Calculated properties

PBE+D3(BJ) predicts that VWS2Se2 (P-6m2) has a computed Eg of 0.00 eV.